With DFT (r2SCAN), we obtain for a (010) slab of MgCdSSe (Pmc21, orthorhombic) (t_film = 14.4 Å) an electron affinity χ of 4.1 eV.

Calculations on a (010) slab of RbHS (P21/m, monoclinic) (t_film = 20.2 Å) with DFT (r2SCAN) yield an electron affinity χ of 1.3 eV.

Calculations on a (100) slab of In2GaP2As (I-4m2, tetragonal) (t_film = 8.2 Å) with hybrid DFT (HSE06) yield an electron affinity χ of 3.8 eV.

With DFT (LDA), we obtain for the (11-20) surface of Mg2Cd3SeTe4 (R3m) (9.0 Å film) an electron affinity χ of 4.0 eV.

Calculations on a (001) slab of cubic RuSe2 (t_film = 9.0 Å) with AM05 yield an electron affinity χ of 4.2 eV.

With HSEsol, we obtain for a (110) film of CdSnSb2 (about 14 Å thick, with Bi for the outermost Sb) an electron affinity χ of 4.2 eV.

Calculations on the (100) surface of BeCdSn2As4 (I-4) (8.7 Å film) with DFT (PBEsol) yield an electron affinity χ of 4.1 eV.

Calculations on a (100) slab of K2TlBr3 (Immm, orthorhombic) (t_film = 9.3 Å) with BLYP yield an electron affinity χ of 1.5 eV.

With r²SCAN+D3(BJ), we obtain for a two-dimensional (2D) nanosheet of Sb2SeTe2 (P2/m, monoclinic) (3 monolayers) an electron affinity χ of 4.5 eV.

Calculations on a neutral Se-on-Te antisite in a sheet of Mo2Se3Te (36-atom cell) with DFT (PBEsol) (remark: doubtful) yield an electron affinity χ of 4.0 eV.

With DFT (PBEsol), we obtain for a two-dimensional (2D) nanosheet of Hf5S7Se3 (Cm, monoclinic) (1 ML) an electron affinity χ of 5.2 eV.

With hybrid DFT (HSE06), we obtain for a (11-20) slab of Tl2MnSnCl6 (R-3, rhombohedral) (t_film = 14.8 Å) (remark: not the ground state) an electron affinity χ of 2.9 eV.